Computed values

compound  symmetry  method  remark  maximum zone-center phonon frequency (no LO-TO splitting) [1/cm]
ZrAgAl2  P4/mmm  r²SCAN  without LO-TO splitting  314